Calculated properties

Ge3AsP2, 2D sheet / PBE / E_f: 0.0 eV/atom
GeSiP2 (Cm), sheet, 1 layer / PBE+D3 (remark: doubtful: it includes the strain energy of another functional's geometry) / E_f: 0.0 eV/atom
Ba2CaPbGe4O12 (I4/mmm) / PBE (remark: doubtful: it includes the strain energy of another functional's geometry) / E_f: -1.8 eV/atom
ordered Cd0.5Zn0.5Te (P3m1, trigonal) / LDA / E_f: -0.4 eV/atom
Fe2ScIn3S8 (R-3m, rhombohedral) / PBE / E_f: -0.7 eV/atom
Ti2CoNiSi2 (Pmn21) / PET-OMat-S (machine-learned potential) / E_f: -0.8 eV/atom
SrCaW2O8 (I-4, tetragonal) / r²SCAN (remark: doubtful: it includes the strain energy of another functional's geometry) / E_f: -2.9 eV/atom
TaAsP (Cm) / PBEsol / E_f: -0.6 eV/atom
Sn2Si4C3Ge3 (P3m1) / PET-OMAD-S (machine-learned potential) / E_f: 0.4 eV/atom
AgCuAl (Imm2, orthorhombic) / PBEsol / E_f: -0.1 eV/atom
Ni2AlBi (Pmn21, orthorhombic) / PBE (remark: doubtful: it includes the strain energy of another functional's geometry) / E_f: -0.1 eV/atom
NiB (Cmcm, orthorhombic) / LDA (remark: doubtful: it includes the strain energy of another functional's geometry) / E_f: -0.3 eV/atom [experiment: formation enthalpy -46.4 kJ/mol (orthorhombic, 298 K)]
K4ZnP2 (R-3m) / PBEsol / E_f: -0.4 eV/atom
Ca3Hg3AsP2 (P-6, hexagonal) / revPBE+D3(BJ) (remark: doubtful: it includes the strain energy of another functional's geometry) / E_f: -0.6 eV/atom
cristobalite-type BAsO4 / r²SCAN / E_f: -1.8 eV/atom
rhombohedral LiNbO3 (R3c, rhombohedral) / PBE / E_f: -2.6 eV/atom [experiment: formation enthalpy -1365.2 kJ/mol (hexagonal, 298 K)]
ordered SnSe0.75S0.25 (Pm-3m, cubic) / SevenNet-0 (machine-learned potential) / E_f: -0.4 eV/atom
NiCuAl2 (P4/mmm) / PBE / E_f: -0.4 eV/atom
Al2AsBi (R3m) / r²SCAN (remark: doubtful: it includes the strain energy of another functional's geometry) / E_f: -0.2 eV/atom
TiMo3N4 (P63/mmc, hexagonal) / MACE-MPA-0 (machine-learned potential) / E_f: -0.7 eV/atom
MgCdCo4O8 (F-43m, cubic) / PBE / E_f: -1.3 eV/atom
SnPb2GeSe4 (P4/mmm) / LDA / E_f: -0.4 eV/atom
In2GaAlS6 (R3) / r²SCAN / E_f: -0.8 eV/atom
TiGeSi (C2/c) / LDA (remark: doubtful: it includes the strain energy of another functional's geometry) / E_f: -0.6 eV/atom